{"formula": "GaIn3PAs3", "sg": "Pm", "case": "+1.2% equibiaxial strain in (100)", "xc": "PET-MAD-S 1.6+D3(BJ) (machine-learned potential)", "strain-induced change in total energy [meV atom⁻¹]": 1.847, "average in-plane normal stress (+ tensile, − compressive) [GPa]": 0.940}
{"formula": "1T-HfS2", "sg": "P-3m1", "case": "-1.5% biaxial strain in the (0001) plane", "xc": "DFT (LDA)", "strain-induced change in total energy [meV atom⁻¹]": 5.805, "average in-plane normal stress (+ tensile, − compressive) [GPa]": -2.841}
{"formula": "BaSr2O3", "sg": "P-3m1", "case": "-2% uniaxial strain along [0001]", "xc": "rigid-ion Morse (force field)", "strain-induced change in total energy [meV atom⁻¹]": 1.431, "axial stress under uniaxial loading (tensile positive) [GPa]": -1.226}
{"formula": "cubic perovskite RbMnF3", "sg": "Pm-3m", "case": "+3% uniaxial strain along [110], other dimensions held", "xc": "DFT (LDA)", "remark": "doubtful", "strain-induced change in total energy [meV atom⁻¹]": 4.352}
{"formula": "SnTiBa2O6", "sg": "P4/mmm", "case": "under uniaxial strain of +2.4% in the [001] direction, other dimensions fixed", "xc": "DFT-PBE", "strain-induced change in total energy [meV atom⁻¹]": 5.826, "axial stress under uniaxial loading (tensile positive) [GPa]": 5.678}
{"formula": "Ga2In2P3As", "sg": "R3m", "case": "+3% [0001] uniaxial strain", "xc": "PET-OMat-S (machine-learned potential)", "strain-induced change in total energy [meV atom⁻¹]": 7.575, "axial stress under uniaxial loading (tensile positive) [GPa]": 3.300}
{"formula": "CuSnO2", "case": "sheet, -0.8% uniaxial strain in its plane, at right angles to a shortest lattice vector", "xc": "PET-OMAD-S (machine-learned potential)", "strain-induced change in total energy [meV atom⁻¹]": 0.357, "2D uniaxial stress σ (positive in tension) [N/m]": -0.412}
{"formula": "BaMnPbBi", "sg": "Imm2", "case": "+3.6% uniaxial strain along [001], other dimensions held", "xc": "PET-OMat-S (machine-learned potential)", "remark": "doubtful: it relaxed to a cell whose proportions differ from the given one's by over 8%", "strain-induced change in total energy [meV atom⁻¹]": 3.996, "axial stress under uniaxial loading (tensile positive) [GPa]": 1.054}
{"formula": "K3TaNb2O9", "sg": "Cmmm", "case": "-1% uniaxial strain along [010]", "xc": "PET-OMat-S+D3(BJ) (machine-learned potential)", "strain-induced change in total energy [meV atom⁻¹]": 1.053, "axial stress under uniaxial loading (tensile positive) [GPa]": -2.600}
{"formula": "wurtzite InP", "sg": "P63mc", "case": "+2.4% [0001] uniaxial strain", "xc": "GFN1-xTB (tight binding)", "strain-induced change in total energy [meV atom⁻¹]": 4.748, "axial stress under uniaxial loading (tensile positive) [GPa]": 2.410}
{"formula": "rhombohedral Sb", "sg": "R-3m", "case": "-2.25% [1-100] uniaxial strain", "xc": "DFT-r2SCAN", "strain-induced change in total energy [meV atom⁻¹]": 3.342, "axial stress under uniaxial loading (tensile positive) [GPa]": -1.421}
{"formula": "MnCdSe2", "sg": "Cm", "case": "+0.8% equibiaxial strain in (010)", "xc": "PET-OMat-S (machine-learned potential)", "strain-induced change in total energy [meV atom⁻¹]": 0.685, "average in-plane normal stress (+ tensile, − compressive) [GPa]": 0.499}
{"formula": "Ni3Ru7", "sg": "Amm2", "case": "-0.8% equibiaxial strain in (100)", "xc": "PET-OMat-S (machine-learned potential)", "strain-induced change in total energy [meV atom⁻¹]": 2.850, "average in-plane normal stress (+ tensile, − compressive) [GPa]": -4.485}
{"formula": "SnIn3Cu4", "sg": "Pmm2", "case": "+2.4% [001] uniaxial strain", "xc": "MACE-MPA-0 (machine-learned potential)", "strain-induced change in total energy [meV atom⁻¹]": 1.910, "axial stress under uniaxial loading (tensile positive) [GPa]": 1.365}
{"formula": "Bi2SbSe3", "sg": "P3m1", "case": "+2% biaxial strain in the (0001) plane", "xc": "DFT (LDA)", "strain-induced change in total energy [meV atom⁻¹]": 6.011, "average in-plane normal stress (+ tensile, − compressive) [GPa]": 1.716}
{"formula": "NiPtSi2", "sg": "Pmc21", "case": "-2% equibiaxial strain in (010)", "xc": "PET-OMat-S (machine-learned potential)", "strain-induced change in total energy [meV atom⁻¹]": 8.877, "average in-plane normal stress (+ tensile, − compressive) [GPa]": -5.320}
{"formula": "TiZrSn2O6", "sg": "Pmm2", "case": "+1.5% [010] uniaxial strain", "xc": "DFT-PBEsol", "strain-induced change in total energy [meV atom⁻¹]": 1.261, "axial stress under uniaxial loading (tensile positive) [GPa]": 2.088}
{"formula": "VTi3C2N2", "sg": "Cm", "case": "-3.6% equibiaxial strain in (001), other strain components zero", "xc": "PET-MAD-S 1.6 (machine-learned potential)", "strain-induced change in total energy [meV atom⁻¹]": 56.27, "average in-plane normal stress (+ tensile, − compressive) [GPa]": -28.18}
{"formula": "TiPbO3", "sg": "R3m", "case": "-2% [0001] uniaxial strain", "xc": "DFT-PBEsol", "strain-induced change in total energy [meV atom⁻¹]": 3.111, "axial stress under uniaxial loading (tensile positive) [GPa]": -3.838}
{"formula": "InGa3Al2P6", "sg": "Pm", "case": "+1.5% uniaxial strain along [010]", "xc": "GFN1-xTB (tight binding)", "strain-induced change in total energy [meV atom⁻¹]": 1.496, "axial stress under uniaxial loading (tensile positive) [GPa]": 1.413}
{"formula": "In8TeS3Se4", "sg": "P3m1", "case": "-2% uniaxial strain along [1-100]", "xc": "PBE+D3(BJ)", "strain-induced change in total energy [meV atom⁻¹]": 2.036, "axial stress under uniaxial loading (tensile positive) [GPa]": -1.104}
{"formula": "GeSi7", "sg": "Pmm2", "case": "+1.5% shear, axes [100] and [010]", "xc": "GFN1-xTB (tight binding)", "strain-induced change in total energy [meV atom⁻¹]": 0.515, "shearing stress (τ) [GPa]": 0.493}
{"formula": "CsCl-type MgAu", "case": "+3.6% [001] uniaxial strain", "xc": "PET-OMat-S (machine-learned potential)", "strain-induced change in total energy [meV atom⁻¹]": 3.343, "axial stress under uniaxial loading (tensile positive) [GPa]": 1.622}
{"formula": "AlGa3P4", "sg": "Amm2", "case": "-1% equibiaxial strain in (001)", "xc": "PET-OMAD-S (machine-learned potential)", "strain-induced change in total energy [meV atom⁻¹]": 1.522, "average in-plane normal stress (+ tensile, − compressive) [GPa]": -1.220}